We ran N12 on an Al dopant on a Ni site in NiSi (nickel monosilicide) (Pmmn) (1 in 16) and found that its DOS near EF (about ±0.4 eV) is 0.362 states/eV per atom.
We ran HSE on VHfTaC3 (I4mm) and found that its theoretical bandgap is 0.00 eV.
We ran HSE06+D3(BJ) on a sheet of NiI3 (R-3) (1 layer) (remark: doubtful: the cells may differ in a second way, such as a distortion that only some of them made, so their differences needn't come from the stated change) and found that its DOS near EF (about ±0.2 eV) is 0.481 states/eV per atom.
When the (110) surface plane of Mg2Y3In (P4/mmm) (5.3 Å film) is calculated with r2SCAN+D3(BJ)-ATM, the work function φ is 3.67 eV.
We ran r²SCAN on a Sr dopant on a Ca site in CaMg4Au2 (P42/mnm) (1 in 4) and found that its lattice parameter a is 8.332 Å, its lattice parameter c is 4.466 Å, its avg. dopant–NN distance (18 neighbors) is 3.599 Å and its change in average atomic volume is 1.026 %.
When Sc2SbAsO8 (P-1) is calculated with SevenNet-l3i5 (machine-learned potential), the isotropic aggregate VS is 4.400 km/s and the Debye temperature ΘD from the average sound velocity is 645.2 K.
We ran rev-vdW-DF2+U on Ge substituting for Al (site 5 of 5) in In2GaAl5As8 (Pm) (1 in 10) and found that its theoretical largest spacing between adjacent energy levels near the Fermi level is 0.277 eV and its theoretical HOMO-LUMO energy gap ΔEHL is 0.000 eV.
When a two-dimensional (2D) nanosheet of SbSe2 (R-3m) (2 layers) is calculated with HSE06+D3(BJ), the DOS near EF (about ±0.2 eV) is 0.583 states/eV per atom.
We ran GGA-PBEsol on a Sr dopant on a Na site in NaAg2AlF6 (R-3) (1 in 4) and found that its substitution energy is -1.85 eV.
When ordered Sn0.5Ge0.5Se0.25S0.25Te0.5 (Pm) is calculated with GLLB-SC, the theoretical bandgap is 0.79 eV.
When Au4Si (C2221) is calculated with GGA-PBEsol, the DOS near EF (about ±0.2 eV) is 0.115 states/eV per atom.
When a neutral Co antisite on the Pt site (next to 6 Co, 2 Pt and 4 Ta) in TiTaCo4Pt2 (Pmm2) (32-atom cell, from the pure elements) is calculated with GGA-PBEsol, the formation energy E_f is 0.57 eV.
We ran rVV10 on an As dopant on a Se site (site 2 of 3) in ordered PtSe1.2Te0.8 (P-1) (1 in 12) and found that its DOS near EF (about ±0.4 eV) is 0.336 states/eV per atom.
We ran r2SCAN+D3(BJ)-ATM on a neutral S vacancy (site 1 of 7) in Nb2Mo2S7Se (Pm) (24-atom cell) and found that its DOS near EF (about ±0.4 eV) is 0.459 states/eV per atom.
We ran r²SCAN on the (001) surface plane of MnCu2Zn6 (C2/m) (11.3 Å film) (remark: not the ground state) and found that its work function φ is 4.38 eV.
We ran HSE on Ag2SnTiS4 (Pmn21) and found that its theoretical largest spacing between adjacent energy levels near the Fermi level is 1.855 eV and its theoretical HOMO-LUMO energy gap ΔEHL is 1.855 eV.
We ran HSE on Hg substituting for In (site 2 of 2) in KInCl3 (R-3) (1 in 8) and found that its theoretical largest spacing between adjacent energy levels near the Fermi level is 2.155 eV and its theoretical HOMO-LUMO energy gap ΔEHL is 0.000 eV.
When a neutral Cd antisite on the Pb site (site 3 of 3) in Pb5CdS6 (P-3m1) (36-atom cell) is calculated with B3LYP, the theoretical largest spacing between adjacent energy levels near the Fermi level is 1.903 eV and the theoretical HOMO-LUMO energy gap ΔEHL is 1.903 eV.
When the (010) surface plane of Ba2CaAg2S4 (C2/m) (6.1 Å film) is calculated with HSE12, the ionization potential is 3.66 eV.
When an I dopant on a Se site (site 4 of 4) in a sheet of Ge6SnSe8 (1 in 16) is calculated with r²SCAN, the work function φ is 4.78 eV.
We ran r²SCAN on the (111) surface plane of Ti3Te (Pm-3m) (7.1 Å film) and found that its surface energy σ is 1.36 J m⁻².
When ScHf2Rh4Zn (R-3m) is calculated with r²SCAN, the ΔHf is -0.94 eV atom⁻¹.
We ran AM05 on a Bi dopant on a Ge site in Mo3Ge2Si4 (I4/mmm) (10% Bi) and found that its DOS near EF (about ±0.4 eV) is 0.184 states/eV per atom.
We ran HSE on the (010) surface plane of ScTeSe (Cmcm) (21.7 Å film) and found that its theoretical bandgap is 0.00 eV.